Simulation summary

We ran HSE06 on a random alloy of SnSe0.1Te0.9 (Pnma) and found that its computed E_g bowing factor is -0.23 eV.